Computed values

| Crystal | Symmetry | Method | Result |
|---|---|---|---|
| Ca2Ir3Ga9 | C2/c, No. 15 | r²SCAN | Ca-site V_zz -0.35 ×10²¹ V/m²; asymmetry parameter η of the Ca EFG tensor 0.96; absolute value of eQV_zz/h at the calcium nucleus 0.348 MHz; highest zero-field quadrupole resonance frequency of the Ca nuclei 0.067 MHz |
| NiGa3 | Cmcm | r²SCAN | 3d-projected local density of states at the Fermi level per eV per nickel atom 0.25; 4s-projected local density of states at the Fermi level per eV per gallium atom 0.054; 4p-projected local density of states at the Fermi level per eV per gallium atom 0.18 |
| LaGeF7 | P2_1/c, No. 14 | r²SCAN | germanium 4p occupation number per atom 0.7; Ge 4p-band center vs. VBM (occupied states) -3.83 eV; fluorine 2p occupation number per atom 5.5; F 2p-band center vs. VBM (occupied states) -1.45 eV |
| TiNiPdCu | I-4m2, No. 119 | r²SCAN | Cu-site V_zz -4.49 ×10²¹ V/m²; asymmetry parameter η of the Cu EFG tensor 0.00; absolute value of eQV_zz/h at the copper nucleus 23.9 MHz; highest zero-field quadrupole resonance frequency of the Cu nuclei 11.9 MHz |
| TlMnIBr2 | P2_1/m, No. 11 | r2SCAN+U+rVV10 | NN Mn–Br separation 2.47 Å; NN Mn–I separation 2.70 Å; NN Tl–Br separation 3.38 Å |
| Ni3C (nickel carbide) | R-3c, No. 167 | r²SCAN | ρ × λ (worst axis) 12.4 ×10⁻¹⁶ Ω m² |
| MoRh5Pt2 | Pbam, No. 55 | r²SCAN | average atomic basin volume of molybdenum from Bader analysis 12.0 Å^3; average atomic basin volume of rhodium from Bader analysis 14.0 Å^3; average atomic basin volume of platinum from Bader analysis 16.2 Å^3 |
| Sc4BSeS2 | I-4m2 | r²SCAN | scandium 3d occupation number per atom 1.8; normalized first moment of the occupied Sc 3d projected density of states about E_F -3.10 eV; boron 2p occupation number per atom 2.8; normalized first moment of the occupied B 2p projected density of states about E_F -1.30 eV; selenium 4p occupation number per atom 4.7; normalized first moment of the occupied Se 4p projected density of states about E_F -5.09 eV |